1. YCu2ScTe4 (Cmm2): DFT-PBEsol net spin moment 0.00 μB/atom
2. monoclinic Sc4Ni3Ge4 (No. 12): DFT-r2SCAN ΔH_f -0.79 eV atom⁻¹